1. trigonal As2 Ca1 Zn2 (P3̄m1): WC electron band mass 0.20 mₑ
2. 3C-SiC (F-43m), -3% uniaxial strain along [001]: GFN1-xTB (tight binding) (remark: doubtful: the result may have an error that comes from the set-up or the analysis) electron band mass 0.44 mₑ; vs measured: unstrained SiC (zincblende, F-43m): electron mass = 0.31 m_e
3. c-BAs, +3% biaxial strain in the (001) plane: PBE+D4 electron band mass 0.31 mₑ
4. trigonal Al1 H1 Si1 Sr1 (P3m1): PBEsol electron band mass 0.24 mₑ